With PBEsol, harmonic, we obtain for SnBiAgSe3 [P3m1] (element: Ag) a single-axis r.m.s. vibration amplitude of silver at 298 K calculated with the PBEsol functional of 0.136 Å.
Calculations on Ag2BaS2 [P-3m1] (element: Ag) with PBEsol, harmonic yield a single-axis r.m.s. vibration amplitude of silver at 298 K calculated with the PBEsol functional of 0.144 Å.